According to optB88-vdW, the titanium tantalum silicide TiTaSi (No. 46) (remark: doubtful: it includes the strain energy of another functional's geometry) has a formation energy of -0.57 eV per atom.

According to PBE+D3(BJ), GeSnS2Se2 (P3m1) has a formation energy of -0.32 eV per atom.

According to rev-vdW-DF2, SnCd3Se3Te (No. 99) has a formation energy of -0.42 eV per atom.

At the MS2 level, Hf4TaC5 (I4/mmm) (remark: doubtful: it includes the strain energy of another functional's geometry) shows a formation energy of -0.93 eV per atom.